First-principles data

Trichloro(cyclopentadienyl)hafnium adsorbed on a full inhibitor layer of bis(dimethylamino)dimethylsilane (bound by SiMe2(NMe2)2 + H* → SiC4H12N* + C2H7N; 2.1 per nm²) on amorphous SiO2 with 4.1 OH per nm² (1.45 nm² cell) was studied in transition-state theory on r²SCAN+rVV10 (remark: not checked against measurements; one patch of a glass that a learned potential made; the slab has a lower form; with estimated vibrations), where its kB T² d ln k_des/dT for molecular desorption at 250 °C equals 0.65 eV, its log10(A_des / s⁻¹) for molecular desorption at 250 °C equals 17.8, its log10(k_des/s⁻¹) for molecular desorption at 150 °C equals 10.0, its log10(k_des/s⁻¹) for molecular desorption at 250 °C equals 11.5 and its log10(k_des/s⁻¹) for molecular desorption at 350 °C equals 12.5.

Within transition-state theory on HSE06-D3(BJ)//r²SCAN+rVV10, aniline adsorbed on β-Si₃N₄(0001) with Si-H and NH surface densities of 6.0 and 6.0 nm⁻² (1.50 nm² cell) (remark: not checked against measurements) is found to have a kB T² d ln k_des/dT for molecular desorption at 250 °C of 0.64 eV, a log10(k_des/s⁻¹) for molecular desorption at 150 °C of 9.3, a log10(k_des/s⁻¹) for molecular desorption at 250 °C of 10.8, a log10(k_des/s⁻¹) for molecular desorption at 350 °C of 11.7 and a log10(k_des/s⁻¹) for molecular desorption at 450 °C of 12.4.

Within transition-state theory on optB88-vdW//r²SCAN+rVV10, tetraisopropoxohafnium adsorbed on clean TiN(100) (1.78 nm² cell) (remark: not checked against measurements) is found to have a kB T² d ln k_des/dT for molecular desorption at 250 °C of 3.80 eV, a log10(k_des/s⁻¹) for molecular desorption at 150 °C of -21.7, a log10(k_des/s⁻¹) for molecular desorption at 250 °C of -13.1, a log10(k_des/s⁻¹) for molecular desorption at 350 °C of -7.2 and a log10(k_des/s⁻¹) for molecular desorption at 450 °C of -3.0.

Within transition-state theory on rev-vdW-DF2//r²SCAN+rVV10, MoO2Cl2 adsorbed on a full inhibitor layer of acetic acid (bound by AcOH + OH* → C2H3O2* + H2O; 6.7 per nm²) on amorphous HfO2 with 6.7 OH per nm² (1.19 nm² cell) (remark: not checked against measurements; one patch of a glass that a learned potential made; with estimated vibrations) is found to have a kB T² d ln k_des/dT for molecular desorption at 400 °C of 0.86 eV, a log10(k_des/s⁻¹) for molecular desorption at 250 °C of 9.6, a log10(k_des/s⁻¹) for molecular desorption at 400 °C of 11.5 and a log10(k_des/s⁻¹) for molecular desorption at 550 °C of 12.6.

HfCl4 adsorbed on a full inhibitor layer of benzaldehyde (bound by benzaldehyde → C7H5O* + ½ H2; 2.5 per nm²) on bare Ru(0001) (1.57 nm² cell) was studied in transition-state theory on rev-vdW-DF2//r²SCAN+rVV10 (remark: not checked against measurements; the inhibitors move aside, over an unknown barrier; with estimated vibrations), where its kB T² d ln k_des/dT for molecular desorption at 250 °C equals 0.96 eV, its log10(k_des/s⁻¹) for molecular desorption at 150 °C equals 6.1, its log10(k_des/s⁻¹) for molecular desorption at 250 °C equals 8.3 and its log10(k_des/s⁻¹) for molecular desorption at 350 °C equals 9.8.

ZrCl4 adsorbed on a full inhibitor layer of butanethiol (bound by BuSH → C4H9* + S* + ½ H2; 2.7 per nm²) on clean tungsten (110) surface (1.48 nm² cell) was studied in transition-state theory on r²SCAN+rVV10 (remark: not checked against measurements; with estimated vibrations), where its kB T² d ln k_des/dT for molecular desorption at 250 °C equals 0.82 eV, its log10(A_des / s⁻¹) for molecular desorption at 250 °C equals 17.7, its log10(k_des/s⁻¹) for molecular desorption at 150 °C equals 7.8, its log10(k_des/s⁻¹) for molecular desorption at 250 °C equals 9.7 and its log10(k_des/s⁻¹) for molecular desorption at 350 °C equals 11.0.

Within transition-state theory on r²SCAN+rVV10, MoCl5 adsorbed on a full inhibitor layer of benzenethiol (bound by PhSH + OH* → C6H5S* + H2O; 2.7 per nm²) on amorphous Al2O3 with 7.2 OH per nm² (1.11 nm² cell) (remark: not checked against measurements; one patch of a glass that a learned potential made; the slab has a lower form; with estimated vibrations) is found to have a kB T² d ln k_des/dT for molecular desorption at 400 °C of 1.58 eV, a log10(A_des / s⁻¹) for molecular desorption at 400 °C of 19.4, a log10(k_des/s⁻¹) for molecular desorption at 250 °C of 4.2, a log10(k_des/s⁻¹) for molecular desorption at 400 °C of 7.6 and a log10(k_des/s⁻¹) for molecular desorption at 550 °C of 9.7.

(dimethylamino)trimethylsilane adsorbed on clean copper (111) surface (0.88 nm² cell) was studied in transition-state theory on r²SCAN+rVV10, where its kB T² d ln k_des/dT for molecular desorption at 250 °C equals 0.86 eV, its log10(A_des / s⁻¹) for molecular desorption at 250 °C equals 18.0, its log10(k_des/s⁻¹) for molecular desorption at 150 °C equals 7.8, its log10(k_des/s⁻¹) for molecular desorption at 250 °C equals 9.7, its log10(k_des/s⁻¹) for molecular desorption at 350 °C equals 11.0 and its log10(k_des/s⁻¹) for molecular desorption at 450 °C equals 12.0.